Computed values

With revTPSS, we obtain for ordered Ba0.5Ca0.5Mg2Bi2 in Cmmm an electronic density of states near the Fermi level (within about 0.4 eV) of 0.110 states/eV per atom.
Calculations on intermetallic Ta3Nb4 in I4/mmm with HSE06 yield a calculated E_gap of 0.00 eV.
With PBEsol, we obtain for Li replacing Mg in intermetallic Cs2SrMgBi2 in P-4m2 (substitution level 1/4) (remark: doubtful: the moment doesn't fit the electron count, so bands are partly filled on this k-mesh) a total spin magnetic moment of the cell of 0.772 μ_B and a largest atomic spin magnetic moment of 0.078 μ_B.
With HSE06, we obtain for Ga replacing Zn (site 1 of 2) in lanthanum zinc silicide La4Zn3Si5 in P-6m2 (substitution level 1/9) a substitution energy of -0.55 eV.
Calculations on intermetallic CoNi2Zn(10-10) in R-3m (film thickness 3.6 Å) with SevenNet-l3i5 (machine-learned potential) yield a surface energy σ of 1.63 J/m².
With r2SCAN, we obtain for a slab cut parallel to the (101) plane of intermetallic Ta5W4Zn (film thickness ~13 Å, {510}-oriented with respect to the parent cubic axes, Nb in place of the outermost Ta) an electronic density of states near the Fermi level (within about 0.2 eV) of 0.660 states/eV per atom.
Calculations on a neutral Sb monovacancy in hafnium zirconium nickel antimonide Hf3Zr3NiSb2 in P31m (27 atoms per supercell) with PBEsol yield an electronic density of states near the Fermi level (within about 0.4 eV) of 0.907 states/eV per atom.
Calculations on the (001) surface of Bi2SSe2 in Pnma (11.5 Å film) with PBEsol yield a valence band maximum below the vacuum level of 5.40 eV.
With BEEF-vdW, we obtain for intermetallic TaW5(1 0 0) in C2/m (film thickness 9.5 Å) a work function of 4.42 eV.
Calculations on RbAgO2 in Cmcm with optPBE-vdW yield a calculated E_gap of 1.03 eV.
With PBEsol, we obtain for the iron tin germanide Fe3SnGe in R-3m a C13 of 59.42 GPa, a C33 of 226.7 GPa, a C44 of 64.37 GPa, a largest atomic spin magnetic moment of 1.971 μ_B, a Poisson's ratio (Hill) of 0.268 and a polycrystalline longitudinal sound velocity of 5.244 km s⁻¹.
With PBEsol+DMFT, we obtain for a neutral O monovacancy in ruthenium cobalt lead oxide RuCoPbO6 in P312 (27 atoms per supercell) a largest screened d-shell local moment in the paramagnetic phase of 1.468 μ_B and a max. instantaneous d moment of 2.131 μ_B.
Calculations on the (1 0 0) surface plane of potassium calcium arsenide KCaAs in P4/nmm (film thickness 7.6 Å) with HSE03 yield a calculated E_gap of 1.13 eV.
With rVV10, we obtain for a neutral S vacancy (site 5 of 6) in WVS3Te in P3m1 (36-atom cell) an electronic density of states near the Fermi level (within about 0.4 eV) of 0.363 states/eV per atom, an electron spin polarization in an energy window around EF of -7.04 %, a total spin magnetic moment of the cell of 3.932 μ_B and a largest atomic spin magnetic moment of 0.697 μ_B.
Calculations on Sn replacing Sc (site 2 of 2) in cubic O3Sc2 in Ia-3 (substitution level 1/16) with PBEsol yield a total spin magnetic moment of the cell of 1 μ_B and a largest atomic spin magnetic moment of 0.203 μ_B.
Calculations on the (1 1 0) surface plane of lithium iridium oxide Li4IrO4 in I4/m (film thickness 10.1 Å) with TASK (remark: not the ground state) yield a largest atomic spin magnetic moment of 1.894 μ_B.